First-principles data

[r²SCAN] (110) surface of aluminum, initially bare, with 13.3 chlorine atoms added per square nanometer, recoil ejection of AlCl from the surface, kick along the outward normal to the group fragment of 1 Al and 1 Cl as a whole with ligands that it shared with its neighbours, which has 6 Al-Al and 1 Cl-Al bonds to the surface and whose Al lies 5.69 Å below the highest atom, 0.90 nm² cell at 0 K: mean length of its Al-Al bonds to the surface (before the kick) = 2.76 Å, length of its Cl-Al bond to the surface (before the kick) = 2.23 Å, Al-Cl bond length within the group (before the kick) = 2.36 Å, total Bader charge of the group (before the kick) = -0.54 e, Bader charge of the kicked Al (before the kick) = 0.31 e, mean Bader charge of the Al bonded to it (before the kick) = 0.43 e